{"compound": "Mg2SnGe2O8", "space_group": "C2/m", "method": "HSE12s", "hole mass (harmonic mean over directions) [m_e]": 2.748}
{"compound": "rhombohedral BaPb3", "space_group": "R-3m", "system": "(0001)-oriented surface, 5.7 Å thick film", "method": "r2SCAN", "surface energy [J/m2]": 0.34}
{"compound": "In3AlAsSb3", "space_group": "Amm2", "system": "Zn substituting for Al, 1 in 4", "method": "PET-OMat-S (machine-learned potential)", "substitution energy [eV]": 0.36}
{"compound": "monoclinic Sc2NO", "space_group": "C2/c", "system": "(001)-oriented surface, 6.7 Å thick film", "method": "HSE06", "density of states within about 0.2 eV of the Fermi level [states/eV per atom]": 0.267}
{"compound": "monoclinic LaYO4", "space_group": "Cm", "method": "r2SCAN+D3(BJ)", "volume [Å³/atom]": 14.0}
{"compound": "tetragonal CaLa2CoBi", "space_group": "P4/mmm", "method": "r2SCAN", "lattice constant a [Å]": 5.098, "lattice constant c [Å]": 5.609}
{"compound": "trigonal In7Sn2", "space_group": "P-31m", "system": "Pb-on-Sn substitution, 1 in every 6 substituted", "method": "PBEsol", "substitution energy [eV]": 0.05}
{"compound": "tetragonal germanium disulphide", "space_group": "I-42d", "system": "Nb-on-Ge substitution, 1 in every 10 substituted", "observed": "undoped GeS2 (phase not stated): band gap = 3.4 eV", "method": "DD-r2SCANH", "remark": "doubtful", "calculated widest gap near the Fermi level [eV]": 2.284}
{"compound": "monoclinic ThTl2Au2Te4", "space_group": "C2/m", "system": "Zn-on-Tl substitution, 1 in every 8 substituted", "method": "HSE06", "remark": "doubtful: it includes the strain energy of another functional's geometry", "substitution energy [eV]": 1.56}
{"compound": "monoclinic VIrO5", "space_group": "C2/c", "system": "neutral vacancy on the O sublattice (site 2 of 3), 28-atom host supercell", "method": "r2SCAN", "mean outward shift of the defect site's first shell of neighbours [Å]": -0.259, "largest shift of a host atom [Å]": 0.515}
{"compound": "Co2N", "space_group": "P-31m", "system": "(11-20) surface, 9.3 Å film", "method": "N12", "net magnetic moment [μB/atom]": 0.14}
{"compound": "tetragonal MgLaYAg", "space_group": "P4mm", "system": "(110)-oriented surface, 10.6 Å thick film", "method": "vdW-DF-C09", "density of states within about 0.2 eV of the Fermi level [states/eV per atom]": 1.147}